With r2SCAN+U, we obtain for the (02-21) surface of Mn3PdF8 (space group R-3) a γ_surf of 0.6 J m⁻². Calculations on gamma-Ti3O5 (space group C2/c) with r2SCAN+U yield a crystal density of 4.26 g/cm³ and a ΔE vs. competing phases of 14 meV per atom. As measured, Ti3O5 (C2/c) has a density of 4.35 g/cm³ (γ, monoclinic, X-ray density). With r2SCAN, we obtain for YNbCo (space group I4/mmm) a calculated VBM–CBM gap of 0.0 eV. With r2SCAN, we obtain for MnFe2Pd (space group P63/mmc) a total magnetic moment per atom of 0.0 Bohr magnetons per atom. With r2SCAN, we obtain for Sn3As8 (space group I213) a total magnetic moment per atom of 0.0 Bohr magnetons per atom. With r2SCAN+rVV10, we obtain for Al2Sn3N4 (space group P3m1) a V/N of 17 Å^3/atom. Calculations on CuTaWO7 (space group P21) with r2SCAN+rVV10 yield a V/N of 12 Å^3/atom. With r2SCAN, we obtain for SrPdSi(100) surface (space group P213) a γ_surf of 1.1 J m⁻². Calculations on Ti4V4N7 (space group I4/mmm) with r2SCAN yield a largest local moment of 1.31 μ_B, a Js of 0.00 T, a spin polarization ratio at the Fermi energy (absolute value) of 0.00 % and a ferromagnetic stabilization energy relative to the lowest competing magnetic order of -162 meV per magnetic atom. Calculations on Mo2TcB2(201) surface (space group P4/mbm) with r2SCAN yield a γ_surf of 2.8 J m⁻². Calculations on LiAgFeNbO5 (space group C2) with HSE06 yield a calculated min. direct gap of 3.03 eV. Calculations on RuCu3Si3 (space group P-3m1) with r2SCAN yield an enthalpy of formation of -0.1 eV/atom. With r2SCAN+U, we obtain for ordered Sr0.5Ca3.5V3O7 (space group R-3) a largest local moment of 2.24 μ_B, a Js of 0.00 T and a ferromagnetic stabilization energy relative to the lowest competing magnetic order of -102 meV per magnetic atom. Calculations on ErFeC (space group P42/mmc) with r2SCAN (remark: 4f moments left out) yield a total magnetic moment per atom of 0.0 Bohr magnetons per atom. Calculations on Ca7B2 (space group C2/m) with r2SCAN yield a largest local moment of 0.04 μ_B, a Js of 0.00 T and a spin polarization ratio at the Fermi energy (absolute value) of 0.00 %. Calculations on Ag2Hg2GeO5 (space group C2) (no spin) with r2SCAN+rVV10 yield a V/N of 15 Å^3/atom.